When a complex of indium on the hafnium site and lithium at an interstitial site (In(Hf)–Li(i)) in m-hafnium oxide (charge -1, spin 1/2, about C1 symmetry, nucleus: Hf with 7 O at 2.08 to 2.24 Å, 3.23 Å from the atom with the most spin) is calculated with r2SCAN on HSE06 geometries (remark: this charge is never the stable one), the spin-up minus spin-down electron count in the atom's Voronoi cell is 0.141 electrons.